First-principles data

Q: What does HISS give for N on the O site near the a-SiO2/a-InGaZnO4 heterointerface (interface model 2) (1.8 Å into the a-SiO2 from interface 1) (remark: one site in one model; one charge is only metastable; includes a wider rearrangement of the stack; the same calculation in HSE06 missed its lab check)?
A: The thermodynamic transition level ε(+3/+2) relative to the valence band maximum of amorphous InGaZnO4 is -0.04 eV.

Q: What does DFT-HSE06 give for a single oxygen vacancy with an added NH unit near the amorphous Al2O3/amorphous InGaZnO4 heterointerface (2.4 Å into the a-InGaZnO4 from interface 1) (remark: one site in one model; a metastable level; the glass itself may hold the carrier; this method missed its lab check)?
A: The thermodynamic transition level ε(+1/0) relative to the valence band maximum of amorphous InGaZnO4 is 0.91 eV.